Relaxed structures from a DFT study of N on O's site near the interface of Al2O3 on Al0.25Ga0.75N(0001)

They can include metastable forms and reference structures, such as a clean host or a free molecule. Learned potentials proposed many of the starting structures, and made any amorphous part.

A periodic cell (Al71Ga56H4N76O78, charge +5), relaxed in r2SCAN:
285
Lattice="11.4785 0 0 -0.4415 11.47 0 -0.3357 -0.4538 23.5157" pbc="T T T"
N 3.475 0.87 0.021
N 5.551 3.169 0.03
N 2.506 3.993 0.123
N 10.923 4.778 0.136
N 7.81 5.476 0.062
N 0.787 10.067 0.062
N 0.335 1.669 0.194
N 8.698 2.391 0.161
N 4.688 6.278 0.192
N 6.902 8.576 0.181
N 6.518 0.154 0.312
N 1.715 7.068 0.282
N 10.013 7.83 0.336
N 3.933 9.317 0.254
N 9.096 10.906 0.337
Al 5.154 1.441 0.726
Ga 2.162 2.164 0.715
Ga 7.321 3.707 0.689
Ga 10.453 2.987 0.756
Ga 4.294 4.464 0.763
Ga 1.198 5.25 0.811
Ga 9.54 5.993 0.814
Ga 6.511 6.76 0.775
Al 3.466 7.568 0.844
Ga 2.549 10.609 0.758
Ga 10.94 11.324 0.798
Al 8.261 0.707 0.88
Ga 0.331 8.337 0.852
Ga 8.641 9.083 0.902
Al 5.649 9.828 0.853
N 5.163 1.382 2.67
N 2.142 2.157 2.692
N 10.502 2.956 2.708
N 7.383 3.714 2.685
N 4.306 4.48 2.718
N 6.515 6.783 2.73
N 3.394 7.543 2.733
N 5.655 9.876 2.743
N 2.545 10.653 2.718
N 10.944 11.36 2.743
N 8.233 0.67 2.76
N 1.23 5.292 2.759
N 9.6 6.001 2.764
N 0.385 8.293 2.793
N 8.716 9.077 2.818
Al 6.496 0.168 3.337
Al 3.438 0.917 3.332
Ga 5.626 3.171 3.32
Ga 2.539 3.953 3.339
Ga 3.867 9.348 3.343
Ga 0.363 1.682 3.354
Ga 8.726 2.456 3.356
Ga 10.946 4.728 3.382
Ga 7.823 5.485 3.36
Ga 4.747 6.268 3.354
Al 1.68 7.031 3.378
Ga 10.067 7.795 3.382
Ga 6.945 8.565 3.404
Ga 0.806 10.101 3.393
Ga 9.162 10.881 3.384
N 6.522 0.171 5.236
N 3.409 0.893 5.247
N 0.32 1.716 5.308
N 8.783 2.469 5.308
N 5.647 3.206 5.272
N 2.547 3.969 5.287
N 10.932 4.697 5.337
N 7.816 5.535 5.308
N 4.798 6.303 5.31
N 1.667 7.026 5.275
N 10.042 7.829 5.331
N 3.843 9.377 5.291
N 0.83 10.117 5.337
N 9.177 10.835 5.334
N 6.992 8.554 5.353
Ga 11.391 -0.086 5.948
Ga 8.284 0.674 5.914
Ga 5.177 1.424 5.897
Ga 2.105 2.188 5.944
Al 10.505 2.951 5.946
Ga 7.415 3.73 5.915
Ga 4.318 4.5 5.89
Ga 1.224 5.25 5.948
Ga 9.608 6.022 5.914
Al 6.533 6.804 5.911
Ga 3.426 7.579 5.911
Ga 0.352 8.323 5.936
Al 8.738 9.086 5.92
Ga 5.632 9.864 5.905
Al 2.556 10.629 5.917
N 5.187 1.442 7.843
N 4.282 4.481 7.83
N 6.551 6.801 7.803
N 8.778 9.1 7.818
N 2.592 10.605 7.814
N -0.037 -0.05 7.902
N 8.302 0.698 7.868
N 2.087 2.229 7.923
N 10.512 2.9 7.855
N 7.459 3.698 7.865
N 1.262 5.216 7.922
N 9.634 6.009 7.856
N 3.439 7.615 7.862
N 0.37 8.312 7.888
N 5.602 9.867 7.852
Ga 5.655 3.228 8.434
Ga 4.763 6.286 8.387
Ga 6.989 8.622 8.419
Ga 6.526 0.182 8.488
Ga 3.429 0.916 8.494
Al 0.359 1.69 8.517
Al 8.763 2.437 8.453
Al 2.586 3.971 8.488
Ga 10.922 4.71 8.49
Ga 7.865 5.513 8.459
Ga 1.693 7.032 8.501
Ga 10.076 7.789 8.479
Al 3.874 9.37 8.462
Ga 0.836 10.104 8.51
Ga 9.219 10.892 8.48
N 8.787 2.447 10.337
N 4.766 6.269 10.304
N 6.493 0.19 10.445
N 5.65 3.275 10.373
N 2.658 4.003 10.425
N 7.845 5.544 10.432
N 10.09 7.763 10.441
N 6.987 8.707 10.361
N 3.88 9.403 10.361
N 9.257 10.907 10.433
N 3.422 0.893 10.469
N 0.349 1.699 10.464
N 10.873 4.689 10.472
N 1.699 7.004 10.492
N 0.887 10.075 10.474
Ga 7.45 3.712 10.922
Ga 1.211 5.187 10.931
Ga 6.495 6.868 10.851
Ga 3.504 7.591 10.945
Ga 8.805 9.139 10.947
Ga 5.181 1.511 11.007
Ga 2.138 2.219 11.008
Al 10.468 2.906 11.005
Al 4.419 4.555 10.972
Al 5.62 9.904 10.977
Ga -0.014 -0.139 11.136
Ga 8.294 0.676 11.069
Ga 9.573 6.021 11.128
Ga 0.378 8.297 11.058
Al 2.594 10.607 11.102
H 8.283 0.639 12.606
O 6.475 7.339 12.626
O 4.818 4.745 12.732
O 5.356 9.892 12.725
O 4.883 2.04 12.84
O 10.465 2.875 12.821
O 7.484 3.463 12.788
O 0.884 5.018 12.818
O 3.811 7.452 12.769
O 9.148 8.97 12.821
O 2.642 10.817 12.901
O 2 2.424 12.965
O 0.327 8.026 12.965
O -0.185 10.857 12.968
O 8.987 6.246 13.179
Al 8.01 7.744 13.3
Al 0.583 3.371 13.562
Al 5.824 3.416 13.619
Al 1.019 6.564 13.659
Al 5.247 8.291 13.659
Al 8.88 2.894 13.81
Al 4.078 5.997 13.763
Al 10.728 9.344 13.843
Al 4.216 10.75 13.832
Al 3.472 2.165 13.943
Al 1.673 -0.224 14.173
O 8.782 1.3 14.631
O 2.487 6.123 14.582
O 7.074 8.504 14.683
O 5.6 0.425 14.803
O 4.264 3.527 14.858
Al 9.12 5.757 14.907
O 5.156 6.784 14.869
O 4.261 9.305 14.869
O 3.162 0.726 14.973
O 0.499 0.878 15.048
O 9.54 4.05 15.01
O 6.904 2.959 15.08
N -0.218 6.316 15.093
O 0.78 9.742 15.109
O 9.554 10.141 15.09
Al 10.238 0.424 15.244
O 10.254 7.362 15.245
O 0.69 3.458 15.309
Al 7.118 1.073 15.42
O 7.463 5.708 15.628
Al 8.051 9.55 15.803
Al 6.525 7.223 15.979
Al 10.964 4.495 16.21
Al 2.307 6.358 16.316
Al 4.542 0.771 16.353
Al 7.255 4.072 16.423
O 0.504 6.121 16.369
O 7.288 10.989 16.382
Al 0.555 1.928 16.581
Al 4.22 3.863 16.611
Al 4.005 9.022 16.566
O 2.431 8.085 16.679
O 10.336 1.223 16.791
O 8.101 8.095 16.825
Al 0.971 9.224 16.78
O 9.659 5.668 16.949
O 6.191 1.372 17.004
O 3.778 2.252 17.141
O 3.083 5.109 17.241
Al 9.716 7.443 17.154
O 5.329 7.935 17.183
O 5.77 4.398 17.332
O 3.945 10.671 17.273
O 10.842 8.787 17.402
O -0.24 3.378 17.548
O 8.466 3.631 17.646
Al 7.141 0.263 17.916
O 1.489 1.331 18.02
Al 9.581 2.301 17.962
O 1.568 9.836 18.37
Al 9.024 5.17 18.639
O 8.461 1.064 18.652
Al 3.224 2.217 18.832
Al 5.05 7.57 18.918
O 9.698 7.134 18.963
Al 1.509 -0.075 19.145
Al 10.276 9.247 19.08
O 5.872 10.691 19.067
O 2.055 3.59 19.209
Al 5.78 4.541 19.19
Al 2.829 5.231 19.244
O 1.565 6.558 19.184
O 3.713 8.713 19.178
O 8.651 10.005 19.197
Al 4.055 10.562 19.211
O -0.647 10.942 19.243
O 4.546 5.921 19.268
Al 0.235 3.344 19.361
O 3.373 0.518 19.483
O 10.507 2.054 19.495
O 10.615 4.836 19.503
Al 1.922 8.366 19.503
Al 9.809 0.376 19.602
O 4.719 3.148 19.563
O 7.473 5.082 19.57
Al 7.075 9.6 19.732
Al -0.227 6.573 19.775
O 6.484 7.992 19.772
O 0.122 8.429 20.002
O 1.579 -0.379 21.043
O 6.672 1.992 21.234
O 0.5 3.505 21.231
O 2.953 5.073 21.16
O 3.965 10.503 21.174
O 9.243 0.511 21.31
O 2.058 8.528 21.326
O 3.349 2.191 21.449
Al 5.164 2.814 21.431
O 5.73 4.677 21.357
O 8.897 3.757 21.473
Al 7.548 5.025 21.532
O 10.789 6.265 21.501
O 7.194 9.657 21.497
Al 3.165 0.355 21.558
O 7.984 6.813 21.598
O 4.803 7.545 21.572
O 9.977 9.177 21.603
Al 0.477 9.484 21.639
Al 10.554 4.439 21.745
Al 6.598 7.97 21.744
Al 8.296 2.025 21.776
Al 2.193 3.551 21.752
Al 4.405 5.815 21.839
Al 3.66 8.905 21.907
Al 9.584 7.446 22.026
Al 8.707 10.374 22.036
H -0.01 1.198 22.687
H 6.212 -0.319 22.801
H 1.35 6.635 22.776

A periodic cell (Al71Ga56H4N76O78, charge +5), relaxed in r2SCAN:
285
Lattice="11.4785 0 0 -0.4415 11.47 0 -0.3357 -0.4538 23.5157" pbc="T T T"
N 3.472 0.847 0.061
N 5.547 3.152 0.054
N 7.807 5.463 0.079
N 0.774 10.059 0.094
N 0.334 1.654 0.219
N 8.7 2.371 0.188
N 2.498 3.975 0.174
N 10.918 4.76 0.187
N 4.687 6.265 0.22
N 6.895 8.562 0.193
N 6.516 0.138 0.327
N 1.708 7.052 0.302
N 3.923 9.295 0.273
N 10.007 7.811 0.361
N 9.085 10.889 0.371
Ga 7.328 3.688 0.722
Al 5.156 1.423 0.758
Ga 2.158 2.146 0.755
Ga 10.454 2.963 0.794
Ga 4.295 4.441 0.797
Ga 6.511 6.74 0.803
Ga 2.543 10.588 0.793
Ga 10.934 11.315 0.83
Al 8.256 0.692 0.91
Ga 1.198 5.234 0.85
Ga 9.536 5.972 0.85
Al 3.46 7.546 0.87
Ga 0.328 8.321 0.877
Ga 8.636 9.063 0.933
Al 5.643 9.814 0.871
N 5.167 1.377 2.69
N 2.146 2.147 2.718
N 10.503 2.948 2.738
N 7.386 3.712 2.709
N 4.312 4.472 2.744
N 2.546 10.649 2.741
N 8.226 0.668 2.783
N 1.228 5.287 2.791
N 9.592 5.995 2.793
N 6.512 6.781 2.751
N 3.39 7.541 2.75
N 0.379 8.288 2.812
N 8.708 9.073 2.843
N 5.651 9.877 2.756
N 10.937 11.355 2.765
Al 3.441 0.915 3.34
Ga 5.63 3.173 3.33
Ga 2.544 3.954 3.34
Ga 3.865 9.347 3.348
Al 6.493 0.165 3.351
Ga 0.363 1.679 3.354
Ga 8.722 2.456 3.363
Ga 10.938 4.729 3.383
Ga 7.815 5.487 3.372
Ga 4.743 6.266 3.357
Al 1.676 7.032 3.377
Ga 10.056 7.792 3.385
Ga 6.933 8.565 3.41
Ga 0.801 10.102 3.391
Ga 9.152 10.88 3.389
N 6.527 0.168 5.259
N 3.426 0.892 5.258
N 0.331 1.717 5.312
N 8.786 2.467 5.333
N 5.657 3.202 5.293
N 2.564 3.963 5.294
N 7.814 5.54 5.339
N 4.804 6.304 5.32
N 1.678 7.034 5.275
N 10.038 7.834 5.347
N 3.853 9.381 5.304
N 0.839 10.13 5.339
N 9.174 10.84 5.348
N 10.933 4.703 5.355
N 6.985 8.557 5.367
Ga -0.082 -0.084 5.918
Ga 8.288 0.671 5.913
Ga 5.189 1.42 5.896
Ga 2.12 2.182 5.917
Al 10.519 2.944 5.908
Ga 7.421 3.724 5.898
Ga 4.335 4.496 5.869
Ga 1.249 5.245 5.892
Ga 9.614 6.023 5.893
Al 6.531 6.808 5.899
Ga 3.445 7.579 5.886
Ga 0.363 8.334 5.885
Al 8.73 9.09 5.892
Ga 5.637 9.863 5.907
Al 2.57 10.632 5.899
N 10.534 2.9 7.831
N 4.311 4.489 7.826
N 6.543 6.823 7.81
N 0.382 8.345 7.846
N 8.755 9.118 7.8
N 2.611 10.623 7.807
N -0.042 -0.038 7.887
N 8.304 0.709 7.91
N 5.201 1.444 7.871
N 2.103 2.227 7.912
N 7.465 3.708 7.881
N 1.305 5.22 7.879
N 9.646 6.021 7.889
N 3.458 7.628 7.855
N 5.605 9.88 7.881
Al 8.788 2.462 8.399
Ga 5.656 3.232 8.418
Al 2.618 3.965 8.433
Ga 10.987 4.703 8.362
Ga 7.838 5.532 8.386
Ga 4.76 6.293 8.369
Ga 1.696 7.052 8.398
Ga 10.088 7.855 8.373
Ga 6.982 8.636 8.416
Al 3.874 9.381 8.444
Ga 0.849 10.139 8.448
Ga 9.23 10.886 8.441
Ga 6.521 0.183 8.489
Ga 3.437 0.927 8.485
Al 0.38 1.691 8.471
N 8.845 2.498 10.312
N 4.764 6.273 10.318
N 0.37 1.712 10.436
N 5.669 3.278 10.387
N 2.708 3.99 10.368
N 10.97 4.703 10.387
N 7.848 5.579 10.437
N 1.682 7.037 10.375
N 10.11 7.838 10.366
N 6.976 8.714 10.383
N 3.863 9.399 10.366
N 0.897 10.142 10.413
N 9.263 10.883 10.433
N 6.513 0.194 10.537
N 3.441 0.912 10.487
Ga 9.662 6.042 10.657
Ga 7.467 3.74 10.837
Ga 1.305 5.218 10.816
Ga 8.344 0.691 10.864
Al 10.554 2.963 10.916
Ga 6.476 6.896 10.865
Ga 3.46 7.571 10.854
Ga 0.405 8.367 10.922
Ga 5.177 1.526 11.031
Ga 2.147 2.243 11
Al 4.43 4.557 10.968
Ga 8.783 9.114 10.974
Al 5.591 9.88 11.016
Ga -0.003 -0.117 11.099
Al 2.584 10.63 11.095
H 8.658 0.837 12.466
O 6.216 7.426 12.631
O 7.514 3.298 12.706
O 1.313 5.151 12.703
O 5.163 9.803 12.743
O 10.507 2.999 12.782
O 4.845 4.689 12.751
O 3.345 7.252 12.783
O 0.533 8.268 12.806
O 9.046 8.84 12.848
O 4.853 2.058 12.927
O 2.578 10.862 12.901
O 1.946 2.51 12.971
O -0.252 10.923 12.956
Al 8.897 2.335 13.215
Al 1.575 6.882 13.322
Al 7.736 7.777 13.415
Al 5.926 3.389 13.517
Al 0.62 3.655 13.549
Al 4.831 8.146 13.596
O 8.422 6.252 13.792
Al 10.757 9.347 13.784
Al 4.124 10.741 13.87
Al 3.396 2.257 13.961
Al 3.852 5.51 14.018
Al 1.634 -0.164 14.152
N -0.232 6.495 14.211
O 10.781 5.355 14.331
O 8.755 1.34 14.668
O 5.603 0.326 14.843
O 2.328 6.15 14.792
O 4.904 6.674 14.785
O 10.593 7.408 14.79
O 3.878 3.801 14.901
O 6.906 8.426 14.918
O 4.06 9.24 14.869
O 3.171 0.79 14.968
O 9.562 10.131 15.03
O 0.469 0.894 15.079
O 6.665 2.982 15.114
O 0.827 9.814 15.107
Al 10.224 0.396 15.282
O 0.636 3.508 15.321
Al 7.097 1.026 15.44
Al 8.629 6.232 15.476
Al 8.153 9.404 15.838
Al 6.106 7.1 15.939
O 7.108 5.665 16.14
Al 4.534 0.768 16.381
Al -0.198 4.629 16.436
O 8.72 7.806 16.428
O 7.357 10.882 16.401
Al 2.138 6.435 16.511
Al 0.522 1.884 16.628
Al 6.993 3.91 16.605
Al 3.947 9.049 16.61
Al 4.016 3.879 16.711
O 9.677 5.466 16.685
O 10.292 1.21 16.813
O 0.432 6.243 16.823
O 2.4 8.151 16.773
Al 1.037 9.355 16.797
O 6.241 1.325 17.021
Al 10.31 7.21 17.12
O 3.751 2.217 17.181
O 5.223 7.91 17.226
O 3.928 10.684 17.291
O 2.968 5.148 17.353
O -0.54 8.828 17.358
O 5.551 4.237 17.503
O -0.194 3.326 17.59
O 8.426 3.59 17.61
Al 7.177 0.167 17.922
O 1.453 1.275 18.032
Al 9.551 2.281 17.994
O 1.568 9.87 18.442
Al 8.992 5.15 18.645
O 8.452 1.021 18.675
O 9.768 6.945 18.806
Al 3.273 2.199 18.936
Al 4.99 7.543 19.006
Al 10.287 9.262 18.999
O 8.623 9.894 19.075
O 5.864 10.634 19.072
Al 1.492 -0.066 19.209
O 2.059 3.544 19.249
O 3.68 8.711 19.224
Al 5.731 4.504 19.336
Al 2.798 5.209 19.345
O 4.508 5.892 19.336
O 1.582 6.546 19.33
Al 4.04 10.548 19.283
O -0.679 10.936 19.261
Al 0.237 3.303 19.422
O 3.362 0.499 19.517
O 10.483 2.037 19.519
O 10.612 4.775 19.46
Al 1.876 8.368 19.547
Al 9.799 0.376 19.642
O 7.461 5.031 19.577
O 4.712 3.08 19.681
Al 7.08 9.544 19.74
Al -0.222 6.504 19.809
O 6.477 7.944 19.759
O 0.048 8.385 19.968
O 1.537 -0.367 21.081
O 2.949 5.026 21.224
O 3.94 10.486 21.208
O 9.224 0.467 21.325
O 6.678 1.964 21.256
O 0.49 3.492 21.265
O 5.733 4.667 21.372
O 2.001 8.554 21.352
O 3.31 2.151 21.497
Al 5.166 2.756 21.536
O 8.9 3.728 21.497
O 10.742 6.213 21.502
O 7.212 9.617 21.489
Al 3.135 0.333 21.634
Al 7.555 5.001 21.589
O 7.983 6.797 21.592
O 4.781 7.532 21.566
O 9.971 9.159 21.634
Al 0.43 9.493 21.692
Al 8.287 1.998 21.824
Al 2.18 3.517 21.831
Al 10.542 4.398 21.834
Al 6.589 7.944 21.783
Al 4.398 5.794 21.887
Al 3.623 8.885 21.94
Al 9.576 7.423 22.065
Al 8.7 10.345 22.086
H -0.006 1.181 22.713
H 6.209 -0.323 22.817
H 1.344 6.612 22.797

A periodic cell (Al71Ga56H4N76O78, charge +3), relaxed in HSE06:
285
Lattice="11.4785 0 0 -0.4415 11.47 0 -0.3357 -0.4538 23.5157" pbc="T T T"
N 3.48 0.869 0.029
N 5.552 3.171 0.036
N 2.507 3.992 0.136
N 7.81 5.478 0.07
N 0.788 10.066 0.069
N 0.342 1.668 0.213
N 8.705 2.388 0.171
N 10.929 4.776 0.164
N 4.687 6.278 0.207
N 6.901 8.578 0.191
N 6.522 0.153 0.326
N 1.716 7.067 0.299
N 10.016 7.83 0.342
N 3.934 9.315 0.266
N 9.1 10.904 0.343
Al 5.16 1.444 0.742
Ga 2.167 2.165 0.738
Ga 7.329 3.702 0.708
Ga 10.461 2.98 0.783
Ga 4.297 4.455 0.784
Ga 1.207 5.246 0.839
Ga 9.543 5.988 0.834
Ga 6.513 6.756 0.794
Ga 2.553 10.609 0.777
Ga 10.945 11.325 0.817
Al 8.268 0.705 0.897
Al 3.466 7.563 0.867
Ga 0.335 8.334 0.87
Ga 8.645 9.081 0.919
Al 5.652 9.826 0.875
N 5.162 1.389 2.678
N 2.145 2.162 2.708
N 10.504 2.958 2.725
N 7.383 3.719 2.696
N 4.305 4.483 2.735
N 6.508 6.79 2.744
N 3.388 7.551 2.748
N 2.542 10.66 2.73
N 8.231 0.675 2.77
N 1.228 5.294 2.78
N 9.594 6.005 2.779
N 0.38 8.298 2.805
N 8.711 9.081 2.83
N 5.65 9.883 2.757
N 10.941 11.361 2.757
Al 6.493 0.176 3.342
Al 3.435 0.925 3.34
Ga 5.627 3.187 3.328
Ga 0.359 1.688 3.36
Ga 8.722 2.467 3.359
Ga 2.54 3.967 3.352
Ga 10.936 4.738 3.388
Ga 7.815 5.496 3.367
Ga 4.741 6.276 3.364
Al 1.671 7.038 3.385
Ga 10.057 7.799 3.39
Ga 6.94 8.571 3.413
Ga 3.86 9.358 3.352
Ga 0.8 10.107 3.401
Ga 9.155 10.883 3.393
N 6.52 0.176 5.243
N 3.407 0.897 5.259
N 0.317 1.721 5.32
N 8.78 2.475 5.319
N 5.645 3.213 5.286
N 2.545 3.974 5.305
N 7.808 5.542 5.322
N 4.793 6.31 5.325
N 1.664 7.032 5.285
N 10.036 7.835 5.344
N 3.84 9.383 5.303
N 0.828 10.124 5.348
N 9.174 10.839 5.346
N 10.925 4.704 5.35
N 6.988 8.559 5.366
Ga -0.087 -0.082 5.946
Ga 8.285 0.678 5.911
Ga 5.18 1.428 5.893
Ga 2.103 2.192 5.939
Al 10.503 2.954 5.936
Ga 7.415 3.731 5.911
Ga 4.319 4.5 5.889
Ga 1.224 5.249 5.939
Ga 9.604 6.024 5.91
Al 6.53 6.804 5.911
Ga 3.427 7.582 5.908
Ga 0.351 8.326 5.929
Al 8.737 9.088 5.918
Ga 5.631 9.867 5.903
Al 2.556 10.632 5.913
N 4.278 4.491 7.842
N 6.543 6.811 7.813
N 8.768 9.112 7.824
N 2.586 10.615 7.819
N -0.043 -0.042 7.91
N 8.294 0.709 7.875
N 5.181 1.452 7.852
N 2.08 2.237 7.931
N 10.506 2.907 7.857
N 7.45 3.708 7.873
N 1.258 5.225 7.93
N 9.628 6.017 7.866
N 3.433 7.625 7.872
N 0.364 8.321 7.892
N 5.595 9.877 7.859
Al 8.754 2.448 8.441
Ga 5.646 3.239 8.428
Ga 7.854 5.522 8.443
Ga 4.754 6.297 8.381
Ga 6.977 8.634 8.406
Ga 6.517 0.192 8.481
Ga 3.422 0.926 8.484
Al 0.35 1.699 8.506
Al 2.58 3.981 8.477
Ga 10.92 4.716 8.467
Ga 1.686 7.044 8.489
Ga 10.069 7.804 8.458
Al 3.868 9.381 8.452
Ga 0.829 10.113 8.498
Ga 9.209 10.906 8.469
N 8.781 2.466 10.333
N 4.761 6.277 10.31
N 6.486 0.202 10.449
N 5.643 3.283 10.38
N 2.652 4.01 10.427
N 7.835 5.555 10.433
N 10.084 7.778 10.435
N 6.979 8.718 10.361
N 3.873 9.413 10.362
N 9.249 10.916 10.434
N 3.415 0.902 10.47
N 0.342 1.708 10.467
N 10.873 4.697 10.464
N 1.693 7.013 10.495
N 0.881 10.081 10.476
Ga 6.489 6.882 10.841
Ga 7.442 3.723 10.918
Ga 1.208 5.196 10.917
Ga 3.499 7.599 10.932
Ga 8.796 9.148 10.934
Ga 5.175 1.517 10.998
Ga 2.132 2.227 10.996
Al 10.462 2.918 10.991
Al 4.412 4.563 10.966
Ga 0.373 8.302 11.049
Al 5.612 9.915 10.968
Ga -0.02 -0.133 11.12
Ga 8.292 0.691 11.052
Ga 9.573 6.029 11.063
Al 2.588 10.617 11.093
H 8.283 0.7 12.597
O 6.468 7.359 12.621
O 4.794 4.744 12.743
O 5.342 9.906 12.723
O 4.877 2.037 12.844
O 10.455 2.888 12.816
O 7.468 3.469 12.792
O 0.879 5.02 12.813
O 3.81 7.468 12.763
O 9.142 8.973 12.818
O 2.635 10.826 12.901
O 1.997 2.429 12.969
O 0.315 8.025 12.969
O -0.187 10.861 12.967
O 8.959 6.258 13.222
Al 8.004 7.749 13.297
Al 0.576 3.376 13.552
Al 5.81 3.412 13.62
Al 5.24 8.304 13.648
Al 0.994 6.556 13.661
Al 8.87 2.898 13.801
Al 4.071 6.02 13.75
Al 10.723 9.351 13.825
Al 4.205 10.758 13.834
Al 3.469 2.159 13.942
Al 1.667 -0.227 14.171
O 8.779 1.308 14.636
O 2.479 6.136 14.573
O 7.072 8.509 14.683
O 5.596 0.425 14.809
O 4.263 3.504 14.874
Al 9.092 5.763 14.931
O 5.151 6.798 14.861
O 4.259 9.313 14.872
O 3.163 0.72 14.973
O 9.517 4.055 15.01
O 0.497 0.874 15.051
O 6.894 2.958 15.086
N -0.216 6.308 15.116
O 0.776 9.746 15.115
O 9.555 10.145 15.081
Al 10.237 0.426 15.238
O 0.667 3.451 15.3
O 10.275 7.334 15.269
Al 7.116 1.074 15.42
O 7.44 5.705 15.661
Al 8.058 9.547 15.794
Al 6.518 7.231 15.972
Al 10.948 4.486 16.202
Al 2.303 6.352 16.311
Al 4.544 0.767 16.359
Al 7.247 4.062 16.437
O 0.501 6.112 16.361
O 7.294 10.984 16.372
Al 0.547 1.919 16.586
Al 4.222 3.849 16.626
Al 4.003 9.019 16.568
O 2.427 8.081 16.672
O 10.334 1.215 16.787
O 8.111 8.093 16.809
Al 0.966 9.22 16.784
O 6.2 1.357 17.006
O 9.651 5.664 16.951
O 3.783 2.239 17.164
O 3.087 5.107 17.228
Al 9.723 7.44 17.158
O 5.328 7.933 17.184
O 3.95 10.666 17.275
O 5.769 4.371 17.355
O 10.841 8.791 17.411
O -0.245 3.367 17.539
O 8.471 3.621 17.646
Al 7.152 0.246 17.913
O 1.477 1.317 18.019
Al 9.59 2.293 17.961
O 1.565 9.829 18.372
O 8.473 1.051 18.641
Al 9.025 5.155 18.642
Al 3.242 2.221 18.866
Al 5.048 7.57 18.925
O 9.706 7.145 18.962
Al 10.275 9.235 19.102
O 5.876 10.685 19.066
Al 1.511 -0.081 19.151
O 2.055 3.59 19.196
Al 5.784 4.538 19.225
O 1.574 6.556 19.197
O 3.71 8.713 19.168
O 8.65 9.999 19.198
Al 4.055 10.558 19.22
Al 2.837 5.225 19.262
O 4.547 5.92 19.257
O -0.648 10.933 19.258
Al 0.234 3.353 19.364
O 3.372 0.51 19.477
O 10.512 2.053 19.492
O 10.629 4.846 19.463
Al 1.923 8.365 19.515
Al 9.811 0.373 19.61
O 4.715 3.154 19.585
O 7.483 5.074 19.576
Al 7.077 9.598 19.747
Al -0.227 6.566 19.78
O 6.477 7.997 19.776
O 0.129 8.419 20.012
O 1.586 -0.385 21.043
O 6.693 2.029 21.223
O 0.507 3.529 21.226
O 2.968 5.062 21.165
O 3.96 10.497 21.172
O 9.237 0.507 21.309
O 2.066 8.532 21.329
O 3.342 2.184 21.442
O 5.735 4.69 21.356
Al 5.179 2.815 21.48
O 8.916 3.761 21.485
O 10.773 6.251 21.495
O 7.199 9.653 21.504
Al 3.163 0.35 21.585
Al 7.556 5.022 21.57
O 7.982 6.816 21.601
O 4.801 7.543 21.574
O 9.975 9.172 21.595
Al 0.485 9.483 21.659
Al 8.3 2.029 21.803
Al 2.198 3.551 21.781
Al 10.563 4.434 21.803
Al 6.597 7.969 21.772
Al 4.407 5.814 21.869
Al 3.661 8.905 21.929
Al 9.582 7.442 22.042
Al 8.711 10.372 22.05
H -0.003 1.194 22.709
H 6.218 -0.325 22.819
H 1.356 6.632 22.797
